DFT results

formula & system & functional & remark & ¹H isotropic hyperfine coupling constant [MHz] & ¹H hyperfine interaction along the principal axis of weakest coupling [MHz] & A$_{mid}$(¹H) (hyperfine principal value of intermediate magnitude) [MHz] & ¹H HFCC (largest-magnitude principal component) [MHz] \\
\hline
low-density amorphous structure of InGaZnO$_{4}$ at 5.53 grams per cubic centimetre & H atom (neighbours Ga at 1.58 Å (which has 3 O), In at 2.13 Å (4 O); nearest O at 2.59 and 2.79 Å) at an O vacancy holding one H (charge 0; as H on metal; the missing O was bonded to 1 In and 2 Ga; nearest metals Ga at 1.7 Å, In at 2.3 Å, Ga at 2.5 Å, Ga at 3.5 Å and Zn at 3.6 Å) & DFT-r2SCAN & not checked against measurements; a learned potential made the glass; it may ionize in a larger cell; this form is never the stable one in HSE06 & 55.2 & 51.8 & 53.0 & 60.7 \\